Computed values

Mn2Zn5Ga [Pbam, No. 55], H_i⁰, supercell size: 32 atoms; LDA; density of states within about 0.4 eV of the Fermi energy: 0.472 states/eV per atom; degree of spin polarisation around E_F: -6.44 %; cell spin magnetic moment: 19.18 Bohr magnetons; maximum site-projected spin moment: 2.561 Bohr magnetons
Mg3ScNi4 [P4/mmm], neutral Sc vacancy, 32-atom cell; MS-B86bl (remark: doubtful: the average over energy may be far from the value at the Fermi level itself, and can even change the other way); density of states within about 0.4 eV of the Fermi energy: 0.521 states/eV per atom
HfNiAl5 [P4/mmm, No. 123], Ti_Hf, 1 out of 4; LDA; density of states within about 0.4 eV of the Fermi energy: 0.413 states/eV per atom
SbAsAg2Se4 [P2/m, No. 10]; v2-sregTM; density of states within about 0.4 eV of the Fermi energy: 0.155 states/eV per atom
SrPt4Ge12 [Im-3]; r2SCAN+SOC; density of states within about 0.4 eV of the Fermi energy: 0.457 states/eV per atom
D024 TiPt3 [P63/mmc], Bi substituting for Pt (site 1 of 2), 1 in 24; PBEsol; density of states within about 0.4 eV of the Fermi energy: 0.636 states/eV per atom
ordered Zr0.75Ti0.25Se0.25Te1.75 [P3m1, No. 156]; LDA; density of states within about 0.4 eV of the Fermi energy: 0.475 states/eV per atom
CaAl4 [I4/mmm, No. 139], Cd_Ca, 1 out of 9; PBEsol; density of states within about 0.4 eV of the Fermi energy: 0.372 states/eV per atom